DFT results

compound; symmetry; system; method; result
GaAl2N3; Cc, #9; (010)-oriented surface, thickness t = 4.7 Å; hybrid DFT (HSE06); "average nearest-neighbor distance 1.824 angstrom; slab thickness between the outermost nuclei 3.090 angstrom; minimum nearest-neighbour distance 1.783 angstrom"
PdAu8; -; slab model of the (110) surface, slab thickness ca. 12 Å, Miller indices {100} in the underlying cubic lattice, Pt substitution at the outermost Au positions; DFT-PBEsol; "average nearest-neighbor distance 2.781 angstrom; z_max − z_min of the atomic positions 9.840 angstrom; substituent–host NN distance in the slab 2.745 angstrom"
ordered PbSe0.6Te0.4; Immm, #71; (010)-oriented surface, thickness t = 9.4 Å; hybrid DFT (HSE06); "average nearest-neighbor distance 3.050 angstrom; slab thickness between the outermost nuclei 6.471 angstrom; minimum nearest-neighbour distance 2.944 angstrom"
ZnAlPS; -; slab model of the (11-20) surface, thickness ≈ 13 Å, indices referred to the ordered cell, N substituted for the outermost P; DFT-PBEsol; "average nearest-neighbor distance 2.185 angstrom; z_max − z_min of the atomic positions 11.48 angstrom; substituent–host NN distance in the slab 1.805 angstrom"
LaSeO3F; P21/m, #11; (001)-oriented surface, thickness t = 20.1 Å; hybrid DFT (HSE06); "average nearest-neighbor distance 1.903 angstrom; slab thickness between the outermost nuclei 19.09 angstrom; minimum nearest-neighbour distance 1.668 angstrom"
TlCNS; Pbcm, #57; (010)-oriented surface, thickness t = 13.3 Å; DFT (r2SCAN); "average nearest-neighbor distance 1.722 angstrom; slab thickness between the outermost nuclei 12.14 angstrom; minimum nearest-neighbour distance 1.181 angstrom"
Ba2Pt3; -; slab model of the (110) surface, thickness ≈ 7 Å, Ni substituted for the outermost Pt; DFT-PBEsol; "average nearest-neighbor distance 2.688 angstrom; z_max − z_min of the atomic positions 6.428 angstrom; substituent–host NN distance in the slab 2.432 angstrom"
TiGa2; I41/amd, #141; (001)-oriented surface, thickness t = 12.1 Å; DFT (r2SCAN); "average nearest-neighbor distance 2.685 angstrom; slab thickness between the outermost nuclei 10.43 angstrom; minimum nearest-neighbour distance 2.650 angstrom"
Mg2Rh6C; Fm-3m, #225; (111)-oriented surface, thickness t = 4.5 Å; DFT (r2SCAN); "average nearest-neighbor distance 2.175 angstrom; slab thickness between the outermost nuclei 2.558 angstrom; minimum nearest-neighbour distance 2.000 angstrom"
Cd2GeSe4; I-42m; (101) surface, 15.7 Å film; hybrid DFT (HSE06); "average nearest-neighbor distance 2.431 angstrom; slab thickness between the outermost nuclei 14.66 angstrom; minimum nearest-neighbour distance 2.309 angstrom"
InBiO4; Cmmm, #65; (010)-oriented surface, thickness t = 10.6 Å; DFT (r2SCAN); "average nearest-neighbor distance 2.109 angstrom; slab thickness between the outermost nuclei 9.790 angstrom; minimum nearest-neighbour distance 2.044 angstrom"
WCr2; -; slab model of the (10-10) surface, thickness ≈ 8 Å, Fe substituted for the outermost Cr; DFT-PBEsol; "average nearest-neighbor distance 2.427 angstrom; z_max − z_min of the atomic positions 7.040 angstrom; substituent–host NN distance in the slab 2.348 angstrom"